Simulation summary

At the ωB97M-V//r2SCAN+rVV10 level, the reaction [C5H9O2]* + HfCp(NMe2)3 → NMe2* + [C5H9O2]Hf(C5H5)(NMe2)2* (HfCp(NMe2)3 = (cyclopentadienyl)tris(dimethylamido)hafnium) at a full inhibitor layer of pivalic acid (bound by tBuCOOH + OH* → C5H9O2* + H2O; 3.3 per nm²), less one molecule per cell, on a-HfO2 (6.7 OH/nm²) (1.19 nm² periodic slab model) (remark: not checked against measurements; a product has no bond to the surface, and might desorb; one patch of a glass that a learned potential made) shows a reaction energy from the separated reactants to the adsorbed products of -1.00 eV.

According to rev-vdW-DF2//r2SCAN+rVV10, the reaction [C2F3O2]* + Ru(tmm)(CO)3 → [C2F3O2]Ru(tmm)(CO)2* + CO (Ru(tmm)(CO)3 = tricarbonyl(trimethylenemethane)ruthenium) at a full inhibitor layer of CF3COOH (bound by CF3COOH → C2O2F3* + ½ H2; 6.3 per nm²), less one molecule per cell, on clean Ru(0001) (1.57 nm² periodic slab model) (remark: not checked against measurements; the separated products may be too high) has a reaction energy between isolated reactants and isolated products of 2.43 eV.

According to r2SCAN+rVV10//rev-vdW-DF2, the reaction Ta(N(CH3)2)* → Ta(CH3NCH2)* + H* on Si-terminated TaSi2(10-12) (remark: this method puts whole depositions too far uphill) has a ΔEr (each adsorbed species calculated separately) of 0.09 eV.

According to r2SCAN+rVV10//rev-vdW-DF2, the reaction Ir(MeCp)(chd)* + O* → Ir(MeCp)* + cyclo[CH(O)CHCH2CH2CHCH]* on Ir(111) (chd: 1,3-cyclohexadiene) (remark: this method puts whole depositions too far uphill) has a ΔEr (each adsorbed species calculated separately) of -2.83 eV.

According to optB88-vdW//r2SCAN+rVV10, the reaction O-H* + SiMe2(nOct)(NMe2) → O-SiMe2(nOct)* + HNMe2 (SiMe2(nOct)(NMe2) = (dimethylamino)dimethyl(octyl)silane) on amorphous SiO2 with 4.1 OH per nm² (2.90 nm² cell) (remark: not checked against measurements; one patch of a glass that a learned potential made; the gaseous product is hardly bound there; the slab has a lower form) has a reaction energy from the separated reactants to the adsorbed products of -1.03 eV.

According to r2SCAN+rVV10, the etch step *WCl + *Cl → WCl2(g) (the W is an adatom, and takes Cl from the terrace) on W(110) with 3.5 Cl per nm² on its terrace (1.13 nm² cell) (remark: not checked against measurements; the open-shell product is less sure) has an E_rxn to the isolated products of 6.99 eV and a desorption energy of the volatile product of 6.98 eV.

According to RPBE//rev-vdW-DF2, the reaction Al(CH3)2ClI* → Al(CH3)ClI* + CH3* on Al-terminated γ-TiAl(110) (remark: this method puts whole depositions too far uphill) has a ΔEr (each adsorbed species calculated separately) of -0.08 eV.

According to optB88-vdW//rev-vdW-DF2, the Al(CH3)2* fragmentation step giving Al(CH3)* + CH3* on an Mo(321) slab (remark: this method puts whole depositions too far uphill) has a ΔEr (each adsorbed species calculated separately) of -0.62 eV.

According to ωB97M-V//r2SCAN+rVV10, the etch step *Ga + *AsH2 + HCl(g) → *Ga-Cl + AsH3(g) (HCl turning AsH2 into AsH3; once the site has reacted with 1 HCl) on GaAs(110), with one OH on each top Ga and one H on each top As (in-plane supercell area: 1.35 nm2) (remark: not checked against measurements; a surface atom is also pulled from its site; the surface is metastable, as it has a lower form) has a ΔE (separated reactants → separated products) of 0.14 eV and a ΔE from separated reactants to adsorbed products, prior to desorption of 0.03 eV.

At the ωB97M-V//r2SCAN+rVV10 level, the reaction H2 → H* + H* (opening one of the surface's Si-Si bonds) on H/Si(100)-(2×1) at one H per dimer atom (1.18 nm² periodic slab model) (remark: not checked against measurements) shows a reaction energy from the separated reactants to the adsorbed products of -0.33 eV.

At the PBE0-D3(BJ) on r2SCAN+rVV10 geometries level, the reaction Si-N + HF → Si-F + H-N of one molecule with one Si-N bond in amorphous phase of Si3N4 (attack on Si bonded to 4 N, cleaving one typical 1.74 Å bond to N that links 3 Si, at 109° and 130° to that bond) (remark: the same calculation in r2SCAN+rVV10 missed its lab check on reaction energies; a learned potential made the glass; the molecule splits at another bond first; the attacked bond doesn't fully break) shows an energy of the product minus that of the free molecule plus the empty glass of 0.29 eV.

At the rev-vdW-DF2 level, the reaction cyclo[CH(Si)CHCHCHCH]* → (Cp)* + Si* on Si-terminated C49-TiSi2(021) (axes a < c < b) (remark: not checked against measurements) shows a ΔEr (each adsorbed species calculated separately) of 0.12 eV.

At the optB88-vdW//r2SCAN+rVV10 level, the reaction O-H* + Hf(NMe2)4 → O-Hf(NMe2)3* + HNMe2 (Hf(NMe2)4 = tetrakis(dimethylamido)hafnium) at a full inhibitor layer of bis(dimethylamino)dimethylsilane (bound by SiMe2(NMe2)2 + 2 H* → SiC4H13N* + C2H7N; 2.0 per nm²), less one molecule per cell, on amorphous WO3 with an OH density of 4.1 nm⁻², as a model of native W oxide (1.46 nm² periodic slab model) (remark: not checked against measurements; one patch of a glass that a learned potential made) shows a reaction energy from the separated reactants to the adsorbed products of -1.45 eV and a reaction energy between isolated reactants and isolated products of -1.79 eV.

According to RPBE//rev-vdW-DF2, CH2OH(ads) → CH2(ads) + OH(ads) on PtSi(011) with Si termination, axes b < a < c (remark: not checked against measurements) has a ΔEr (each adsorbed species calculated separately) of -0.94 eV.

According to rev-vdW-DF2//r2SCAN+rVV10, the reaction O-H* + Ru(tmm)(CO)3 → O-Ru(CO)3(tmm·H)* (Ru(tmm)(CO)3 = tricarbonyl(trimethylenemethane)ruthenium) at a full inhibitor layer of aniline (bound by aniline + OH* → C6H6N* + H2O; 2.7 per nm²), less one molecule per cell, on amorphous TiO2 with 4.1 OH per nm² (1.46 nm² cell) (remark: not checked against measurements; one patch of a glass that a learned potential made) has a reaction energy from the separated reactants to the adsorbed products of -0.74 eV.

At the r2SCAN+rVV10 level, the reaction Mo(MeCp)(CO)2(NO) → Mo(MeCp)(CO)(NO)* + CO (Mo(MeCp)(CO)2(NO) = dicarbonyl(methylcyclopentadienyl)(nitrosyl)molybdenum) at a full inhibitor layer of acetylacetone (enol) (bound by Hacac + OH* → C5H7O2* + H2O; 3.6 per nm²) on a-Al2O3 (7.2 OH/nm²) (1.11 nm² periodic slab model) (remark: not checked against measurements; a surface atom is drawn up, over an unknown barrier; one patch of a glass that a learned potential made; the slab has a lower form) shows a reaction energy from the separated reactants to the adsorbed products of 1.36 eV and a reaction energy between isolated reactants and isolated products of 1.53 eV.

According to optB88-vdW//rev-vdW-DF2, Rh(CO)4* → Rh(CO)3* + CO* on Rh(111) precovered with 4.0 O atoms/nm² (periodic surface cell of 1.01 square nanometres) (remark: this method puts whole depositions too far uphill; a ligand is bound by another atom than usual; the layer rearranges into a higher form than its reference, and a lower one may exist; the search may have missed a lower arrangement of the layer) has a ΔEr (each adsorbed species calculated separately) of -0.43 eV.

According to rev-vdW-DF2, CoH(ad) + H(ad) → Co(ad) + H2(ad) on Co/Si-terminated CoSi(100) (remark: this method puts whole depositions too far uphill) has a ΔEr (each adsorbed species calculated separately) of 0.21 eV.

At the r2SCAN+rVV10 level, the reaction SiH2* → SiH* + H* (decomposition of an adsorbed fragment; the group's H moves to a surface Ge atom that is bonded to its site) bridging neighbouring atoms of two dimers in one row (Ge and Sn) on Ge(001)-(2×1) with no spectator adsorbates around the reaction site (2.56 nm² simulation cell) (remark: not checked against measurements; other bonds change too; the initial surface has a lower form; the surface rearranged as it relaxed) shows a reaction energy of 0.60 eV.

According to rev-vdW-DF2//r2SCAN+rVV10, the reaction In(CH3)2* → InCH3* + CH3* (decomposition of an adsorbed fragment; the group's CH3 moves to a surface Ge atom that is three or more bonds from its site, and its In atom bonds to a surface Ge atom that is two bonds from its site) at the two atoms of one dimer (Ge-In(CH3)2 and Ge-CH3) on Ge monolayer on Si(001)-(2×1), bare except at the reaction site (2.36 nm² simulation cell) (remark: not checked against measurements) has an E_rxn to the product, at the best site located of -0.56 eV.

According to r2SCAN+rVV10, the reaction [CH3S]* + Ru(EtCp)2 → EtCp* + [CH3S]Ru(EtCp) (Ru(EtCp)2 = bis(ethylcyclopentadienyl)ruthenium) at a full inhibitor layer of methanethiol (bound by MeSH → CH3S* + ½ H2; 6.1 per nm²), less one molecule per cell, on clean Cu(111) (1.48 nm² periodic slab model) (remark: not checked against measurements) has a reaction energy between isolated reactants and isolated products of 2.70 eV.

At the rev-vdW-DF2//r2SCAN+rVV10 level, the reaction N-H* + MoO2Cl2 → N-MoO2Cl* + HCl (first ligand exchange) on TiN(111), with a full layer of NH in the places of the next N (0.93 nm² simulation cell) (remark: not checked against measurements) shows an E_rxn at the most stable site found (separated products vs. separated reactants) of -0.87 eV.

At the RPBE//rev-vdW-DF2 level, the reaction Al(iPr-amd)I* → Al(iPr-amd)* + I* on Al-terminated θ-CuAl2(001) (iPr-amd: N,N'-diisopropylacetamidinate) (remark: this method puts whole depositions too far uphill) shows a ΔEr (each adsorbed species calculated separately) of 0.25 eV.

According to rev-vdW-DF2, the reaction Al(CH3)ClF* → Al(CH3)Cl* + F* on Al-terminated RuAl(100) (remark: this method puts whole depositions too far uphill) has a ΔEr (each adsorbed species calculated separately) of 0.76 eV.

At the RPBE//rev-vdW-DF2 level, the reaction CF2O* → CF2* + O* on Co(0001) (remark: not checked against measurements) shows a ΔEr (each adsorbed species calculated separately) of -0.23 eV.